First-principles data

r2SCAN ΔSCF on r2SCAN+rVV10 geometries gives a B atom (bonded to 3 Cl, and to N of the surface) of intact adsorbed BCl3 on bare TiN(100) (coverage 0.86 per nm²) (remark: its lab check passed, but had no case like this) a B 1s binding energy (referenced to the Fermi level, calibrated to one measured line) of 192.93 eV.

HSE06-D3(BJ)//r2SCAN+rVV10 gives the reaction O-H* + AlEt3 → O-AlEt2* + C2H6 (AlEt3 = triethylaluminium) on a-SiO2 (4.1 OH/nm²) (1.45 nm² cell) (remark: not checked against measurements; one patch of a glass that a learned potential made; the slab has a lower form) a final-state energy with products adsorbed, relative to reactants at infinite separation of -2.98 eV, an energy of the separated products relative to the separated reactants of -2.71 eV and a desorption energy of the gaseous by-product of 0.27 eV.

rev-vdW-DF2 predicts that cyclo[CH(CH2CH3)CH2CH2CH2CH2] adsorbed on Rh(211) (remark: this method missed its lab check on binding energies) has a Gibbs adsorption energy within the harmonic approximation at 200 °C and 10 Pa of 0.23 eV, a Gibbs adsorption energy within the harmonic approximation at 300 °C and 10 Pa of 0.49 eV and a Gibbs adsorption energy within the harmonic approximation at 400 °C and 10 Pa of 0.75 eV.

DFT (PBEsol) predicts that chemical (antisite) disorder in tetragonal Al3Ta intermetallic (space group I4/mmm) (D022 structure, long-range order parameter 0.00, where 1 is ordered and 0 random) (remark: a cell changed shape, which a film might not allow) has a root-mean-square displacement of atoms from their ideal lattice positions of 0.11 Å and a largest principal strain against the perfect crystal at equal volume (in any cell, uncertain by up to 2 points) of 7.3 %.

r2SCAN+rVV10 predicts that a freestanding (101)-oriented tetragonal ZrO2 (P42/nmc) thin film with a thickness of 5 cation layers (indexed on a 3.6 × 3.6 × 5.2 Å cell, with 5 H2O taken up on each face per 45 Å² cell) (remark: not checked against measurements) has a tensile (+) or compressive (−) surface stress along the cell's 7.19 Å axis of -1.16 N/m, a surface stress τ transverse to the 7.19 Å unit-cell edge (τ > 0 tensile) of 1.04 N/m and an absolute in-plane shear surface stress parallel to the 7.19 Å cell edge of 0.05 N/m.

rev-vdW-DF2 predicts that CO2* dissociation to CO* and O* on NiSi(010) with mixed Ni/Si termination (indexed with b < a < c) (remark: this method missed its lab check) has a reaction barrier measured from the adsorbed reactant of 0.53 eV and an energy of the activated complex relative to the reactant in the gas phase of -0.49 eV.

LAK on r2SCAN geometries predicts that diamond-cubic Ge (Fd-3m) with 3.12% of its atoms replaced by Bi (1.4×10²¹ cm⁻³) (periodic array of neutral dopants, at the undoped r2SCAN lattice, no spin-orbit coupling, conduction band edge taken at L) (remark: the same calculation in HSE06 missed its lab check) has a calculated Eg(doped) − Eg(undoped), taken between host-like band edges of -0.081 eV.

DFT (r2SCAN) predicts that a Zn atom (bonded to 4 O; 3.37 Å from the defect) at interstitial H (charge -1; as a hydroxyl; nearest metals In at 2.6 Å, Zn at 2.6 Å, Ga at 2.7 Å, In at 2.7 Å and In at 2.7 Å) in a-InGaZnO4 (remark: such values missed their lab check; a learned potential made the glass; metals trap two of the electrons, and in HSE06 such forms are almost never as stable as charge +1) has a nuclear quadrupole coupling constant C_Q of ⁶⁷Zn of -13.2 MHz and a ηQ of 0.27.